Crystal & Space group & Functional & C$_{44}$ [GPa] & Polycrystalline Poisson's ratio ν (Hill average) & v$_L$ (polycrystal) [km s⁻¹] & Aggregate shear-wave velocity V$_S$ [km s⁻¹] & θ$_D$ from the mean sound velocity [K] \\
\hline
magnesium zinc aluminum telluride MgZnAl$_4$Te$_8$ & No. 216 & DFT (PBEsol) & 32.39 & 0.319 & 3.943 & 2.032 & 223.6 \\